At the ωB97M-V//r²SCAN+rVV10 level, MeCHO adsorbed on α-cristobalite SiO2(101) with 4.9 single silanols per nm² (molecular adsorption, coverage 0.61 nm⁻²) (remark: the same calculation in r2SCAN+rVV10 missed its lab check; at best metastable, as a reacted form is lower in r2SCAN+rVV10) shows an adsorption energy (negative if bound) of -0.71 eV.